With r2SCAN+D4, we obtain for SiS2OF6 (P1) a holes' distance to the next band at their edge of 0.85 eV and a holes' least distance to the next band, among the states near their edge of 0.71 eV.